Simulation summary

compound  symmetry  case  theory  remark  result
monoclinic Al5GaP2As4  C2, No. 5  -  MGGAC  -  density of states within about 0.4 eV of the Fermi energy 0.309 states/eV per atom
monoclinic TaMo4S10  Cm, No. 8  neutral V_S (site 5 of 10), 30-atom supercell  rVV10  -  density of states within about 0.4 eV of the Fermi energy 0.286 states/eV per atom
tetragonal Ti3Ag2  I4/mmm, No. 139  -  r²SCAN  -  density of states within about 0.4 eV of the Fermi energy 1.035 states/eV per atom
monoclinic LuScMn3FeC4  C2, No. 5  -  GGA-PBEsol  -  density of states within about 0.4 eV of the Fermi energy 0.610 states/eV per atom; mixing enthalpy with respect to F222 LuScMn4C4 and F222 LuScFe4C4 -5.262 meV atom⁻¹
tetragonal MgTiCu4  P4/mmm, No. 123  neutral V_Cu (14-fold site), 24-atom supercell  PBEsol+SOC  -  density of states within about 0.4 eV of the Fermi energy 0.609 states/eV per atom; maximum site-projected spin moment 0.354 μ_B; maximum absolute m_orb over all atomic sites 0.004 μ_B
Sr3Cu4Al2  C2/m  K substituting for Sr (15-fold site), 1 in 9  HSE  -  density of states within about 0.4 eV of the Fermi energy 0.422 states/eV per atom
rhombohedral Sc4Ru2NiGa  R-3m, No. 166  neutral V_Ga, 32-atom supercell  r²SCAN  -  density of states within about 0.4 eV of the Fermi energy 0.510 states/eV per atom
D022 vanadium trialuminide  -  -  HSE  doubtful: the average over energy may be far from the value at the Fermi level itself, and can even change the other way  density of states within about 0.4 eV of the Fermi energy 0.195 states/eV per atom
Ta11Nb  C2/m  neutral Ta vacancy (site 3 of 5), 36-atom cell  r²SCAN  -  density of states within about 0.4 eV of the Fermi energy 1.236 states/eV per atom
orthorhombic CuAgIn2Sn2Se8  Imm2, No. 44  -  optB88-vdW  -  density of states within about 0.4 eV of the Fermi energy 0.346 states/eV per atom
triclinic Hf7Nb12Mo2W7C21  P1, No. 1  dopants on nearby sites  rev-vdW-DF2  -  density of states within about 0.4 eV of the Fermi energy 0.318 states/eV per atom
rhombohedral Zr2VSe6  R-3, No. 148  -  r²SCAN+D3(BJ)  -  density of states within about 0.4 eV of the Fermi energy 0.459 states/eV per atom; degree of spin polarisation around EF 73.32 %; maximum site-projected spin moment 1.514 μ_B
orthorhombic Mg4La2PtAg  Amm2, No. 38  neutral V_La (next to 3 Ag and 10 Mg), 32-atom supercell  GGA-PBEsol  -  density of states within about 0.4 eV of the Fermi energy 0.608 states/eV per atom
trigonal ordered Zr0.75Ti0.25As  P3m1, No. 156  -  r²SCAN+D3(BJ)  -  density of states within about 0.4 eV of the Fermi energy 0.386 states/eV per atom
hexagonal Y3Rh9Sn3Si2  P-62m, No. 189  neutral V_Si, 34-atom supercell  GGA-PBEsol  -  density of states within about 0.4 eV of the Fermi energy 0.416 states/eV per atom
WCrB  Pnma  neutral Cr-on-W antisite, 24-atom cell  mBEEF  -  density of states within about 0.4 eV of the Fermi energy 0.627 states/eV per atom
orthorhombic ordered W3Se0.5S1.5  Amm2, No. 38  -  rev-vdW-DF2  -  density of states within about 0.4 eV of the Fermi energy 0.740 states/eV per atom
tetragonal Sr2MgAu3Al4  P-4m2, No. 115  -  r²SCAN  -  density of states within about 0.4 eV of the Fermi energy 0.466 states/eV per atom
α-tantalum hemicarbide  -  -  OFR2  -  density of states within about 0.4 eV of the Fermi energy 0.269 states/eV per atom
MgRh2Pt  P4/mmm  Cd substituting for Mg, 1 in 8  GGA-PBEsol  -  density of states within about 0.4 eV of the Fermi energy 0.905 states/eV per atom
triclinic Ag7Al3  P1, No. 1  -  SCAN+rVV10  -  density of states within about 0.4 eV of the Fermi energy 0.251 states/eV per atom
tetragonal ordered Mg3In0.5Al0.5  P4/mmm, No. 123  Ag_Mg (next to 2 Al, 2 In and 8 Mg), 16.7% Ag substitution  TPSS  -  density of states within about 0.4 eV of the Fermi energy 0.396 states/eV per atom
cubic TiPd2In  Fm-3m, No. 225  Au_Pd, 1/16 substitution  r²SCAN+SOC  -  density of states within about 0.4 eV of the Fermi energy 0.703 states/eV per atom
orthorhombic ordered Sn2CdTe2.5S0.5  Cmmm, No. 65  -  r²SCAN+SOC  -  density of states within about 0.4 eV of the Fermi energy 0.161 states/eV per atom
trigonal CsMnVCl6  P312, No. 149  neutral H_i, 27-atom supercell  HSE  -  density of states within about 0.4 eV of the Fermi energy 0.071 states/eV per atom; degree of spin polarisation around EF 100 %; total spin magnetic moment of the cell 22 μ_B; maximum site-projected spin moment 4.598 μ_B
Cd3Y3Au2Ag  P-62m  -  WC  -  density of states within about 0.4 eV of the Fermi energy 0.671 states/eV per atom
La2PtAl3  R-3m  Pb substituting for Al, 1 in 12  GGA-PBEsol  -  density of states within about 0.4 eV of the Fermi energy 0.594 states/eV per atom
tetragonal Ti4Mo3Al9  P4/mmm, No. 123  W_Ti (site 2 of 3), 1/8 substitution  GGA-PBEsol  -  density of states within about 0.4 eV of the Fermi energy 0.614 states/eV per atom
tetragonal Ca4CuGa  I422, No. 97  neutral O_i, 24-atom supercell  TASK  -  density of states within about 0.4 eV of the Fermi energy 0.676 states/eV per atom
tetragonal TiTaSn4  I4/mcm, No. 140  neutral V_Ta, 24-atom supercell  LDA  -  density of states within about 0.4 eV of the Fermi energy 0.694 states/eV per atom
Ta3Nb4C7  R-3m  P substituting for C (site 2 of 4), 4.76% P  r²SCAN+SOC  -  density of states within about 0.4 eV of the Fermi energy 0.333 states/eV per atom
hexagonal HfZrMoN3  P63mc, No. 186  -  r²SCAN+SOC  -  density of states within about 0.4 eV of the Fermi energy 0.461 states/eV per atom